Q: What does CHGNet 0.3.0 (machine-learned potential) give for C40 VSi2 (P6_222) (uniaxial [11-20] strain of +2.4%)?
A: The strain energy per atom is 2.747 meV/atom and the stress along the uniaxial loading direction (positive for tension) is 2.848 GPa.

Task: estimate the PBEsol+D3(BJ) result for MgHgS2 (R3m).
Answer: elastic modulus C13 48.26 GPa, elastic modulus C33 83.51 GPa, elastic modulus C44 12.30 GPa, Poisson's ratio (Voigt–Reuss–Hill average) 0.399, isotropic aggregate V_P 4.007 km s⁻¹ and S-wave velocity of the polycrystalline material 1.641 km s⁻¹